Calculated properties

Crystal & Space group & Case & Functional & Remark & Result \\
\hline
FePd$_4$ (110) surface & I4/m, tetragonal & 8.6 Å film & r2SCAN meta-GGA & - & density of states within about 0.2 eV of the Fermi level 0.689 states/eV per atom; spin polarisation near the Fermi level -62.55 %; largest spin moment on one atom 3.521 μB \\
RuIr$_2$Co & - & thin (100)-oriented layer, about 8 Å thick ({110} on the underlying tetragonal axes), with Ni for the outermost Ru & r2SCAN meta-GGA & - & density of states within about 0.2 eV of the Fermi level 0.978 states/eV per atom; spin polarisation near the Fermi level -7.32 %; largest spin moment on one atom 2.087 μB \\
CuNb2Se6 & C2/m & sheet, 2 layers & HSE06+D3(BJ) & - & density of states within about 0.2 eV of the Fermi level 0.334 states/eV per atom \\
CaYRh$_2$ (110) surface & P4/mmm, tetragonal & 9.5 Å film & r2SCAN meta-GGA & - & density of states within about 0.2 eV of the Fermi level 0.642 states/eV per atom \\
ScPd$_4$Au (100) surface & Cmmm, orthorhombic & 8.0 Å film & MVS & - & density of states within about 0.2 eV of the Fermi level 0.412 states/eV per atom \\
VRh$_2$Ga & I4/mmm, tetragonal & - & DFT-LDA & - & density of states within about 0.2 eV of the Fermi level 1.002 states/eV per atom; mean Fermi velocity 2.324 10⁵ m/s; largest spin moment on one atom 0.000 μB \\
ZrIn2Al & I4/mmm & (100) surface, 8.2 Å film & DFT (PBEsol) & doubtful & density of states within about 0.2 eV of the Fermi level 0.741 states/eV per atom \\
Ba$_2$Ca$_3$Ag$_2$ & C2/m, monoclinic & - & DFT (PBEsol) & - & density of states within about 0.2 eV of the Fermi level 0.919 states/eV per atom; shear modulus (Hill average) 8.52 GPa; Young's modulus (Hill average) 22.51 GPa; Poisson's ratio (Hill average) 0.320; longitudinal speed of sound in a polycrystal 2.838 km/s; transverse speed of sound in a polycrystal 1.459 km/s \\
Ni2AgAl3 & P3m1 & (11-20) surface, 4.2 Å film & HSE06 hybrid DFT & doubtful & density of states within about 0.2 eV of the Fermi level 0.470 states/eV per atom \\
RhAu8 & I4/mmm & (100) surface, 8.6 Å film & r2SCAN meta-GGA & doubtful & density of states within about 0.2 eV of the Fermi level 0.425 states/eV per atom \\
BaPt$_2$As$_2$ (100) surface & I4/mmm, tetragonal & 4.5 Å film & HSE06 hybrid DFT & - & density of states within about 0.2 eV of the Fermi level 0.732 states/eV per atom \\
Ca4FeO5 & I4/m & (001) surface, 9.4 Å film & r2SCAN meta-GGA & doubtful: the run may have ended in a false, metastable or unconverged electronic or spin state & density of states within about 0.2 eV of the Fermi level 0.363 states/eV per atom; spin polarisation near the Fermi level -100 % \\
ZrWMoN$_2$ (010) surface & Cc, monoclinic & 10.4 Å film & r²SCAN+SOC & - & density of states within about 0.2 eV of the Fermi level 0.429 states/eV per atom \\
NiAgCu$_5$ & I4mm, tetragonal & - & DFT-LDA & - & density of states within about 0.2 eV of the Fermi level 0.422 states/eV per atom \\
Zr$_2$Ge & P4/nmm, tetragonal & - & DFT (PBEsol) & - & density of states within about 0.2 eV of the Fermi level 0.612 states/eV per atom; shear modulus (Hill average) 62.13 GPa; Young's modulus (Hill average) 159.9 GPa; elastic constant C11 167.9 GPa; elastic constant C12 119.2 GPa; elastic constant C13 69.79 GPa \\
Nb$_3$WMo$_8$ (001) surface & Immm, orthorhombic & 9.5 Å film & HSE06 hybrid DFT & - & density of states within about 0.2 eV of the Fermi level 0.566 states/eV per atom \\
Co$_4$InO$_8$ (001) surface & F$\bar{4}$3m, cubic & 4.1 Å film & DFT (PBEsol) & - & density of states within about 0.2 eV of the Fermi level 0.875 states/eV per atom; spin polarisation near the Fermi level -54.81 %; largest spin moment on one atom 0.223 μB \\
ScHfAg & Pnma & (001) surface, 12.0 Å film & r²SCAN+SOC & - & density of states within about 0.2 eV of the Fermi level 1.487 states/eV per atom \\
HfAg$_3$ (100) surface & P4/nmm, tetragonal & 4.8 Å film & r2SCAN meta-GGA & - & density of states within about 0.2 eV of the Fermi level 0.552 states/eV per atom \\
TaNb$_2$O$_6$ (001) surface & P4$_2$/mnm, tetragonal & 4.4 Å film & r2SCAN meta-GGA & - & density of states within about 0.2 eV of the Fermi level 0.562 states/eV per atom \\
NiCuSn2 & P-3m1 & - & DFT-LDA & - & density of states within about 0.2 eV of the Fermi level 0.396 states/eV per atom; mean Fermi velocity 8.584 10⁵ m/s \\
ZrRhCuSi$_2$ (100) surface & I$\bar{4}$m2, tetragonal & 7.5 Å film & BLYP & - & density of states within about 0.2 eV of the Fermi level 0.735 states/eV per atom \\
WCr$_2$ & - & thin (10$\bar{1}$0)-oriented layer, about 8 Å thick & HSE06 hybrid DFT & - & density of states within about 0.2 eV of the Fermi level 0.602 states/eV per atom \\
Ti$_2$InAl (110) surface & P4/mmm, tetragonal & 8.1 Å film & v2-sregTM & - & density of states within about 0.2 eV of the Fermi level 1.035 states/eV per atom \\
NiAu4Cu5 & P4/mmm & (101) surface, 11.0 Å film & HSE06 hybrid DFT & doubtful & density of states within about 0.2 eV of the Fermi level 0.316 states/eV per atom \\
Ga$_2$SbS$_4$ & I4/m, tetragonal & - & rMS-RPBEl & - & density of states within about 0.2 eV of the Fermi level 0.654 states/eV per atom \\
Co$_2$Cu$_2$Al (001) surface & I4/mmm, tetragonal & 21.3 Å film & DFT (PBEsol) & - & density of states within about 0.2 eV of the Fermi level 1.105 states/eV per atom; spin polarisation near the Fermi level -65.04 %; largest spin moment on one atom 0.777 μB; magnetocrystalline anisotropy (positive for an easy axis) -0.110 meV/atom; magnetocrystalline anisotropy per area of the film (positive for an easy axis) -3.358 mJ/m²; orbital moment of the most magnetic element 0.025 μB \\
CaNiIn$_2$ (001) surface & Cmcm, orthorhombic & 11.3 Å film & HSEsol & - & density of states within about 0.2 eV of the Fermi level 0.528 states/eV per atom \\
Ta$_2$NbWC$_4$ (110) surface & P4mm, tetragonal & 11.1 Å film & v2-sregTM & - & density of states within about 0.2 eV of the Fermi level 0.408 states/eV per atom \\
In$_2$GaP$_2$As (10$\bar{1}$0) surface & P$\bar{3}$m1, trigonal & 9.9 Å film & r2SCAN meta-GGA & - & density of states within about 0.2 eV of the Fermi level 0.194 states/eV per atom \\
MnRh$_2$Al$_3$ (101) surface & P4/mmm, tetragonal & 11.2 Å film & BLYP & - & density of states within about 0.2 eV of the Fermi level 0.523 states/eV per atom; spin polarisation near the Fermi level -40.11 %; largest spin moment on one atom 2.701 μB \\
WRu$_5$ & - & thin (10$\bar{1}$0)-oriented layer, about 8 Å thick ({11-20} on the underlying hexagonal axes), with Co for the outermost Ru & DFT (PBEsol) & - & density of states within about 0.2 eV of the Fermi level 1.256 states/eV per atom; spin polarisation near the Fermi level -22.58 %; largest spin moment on one atom 1.666 μB \\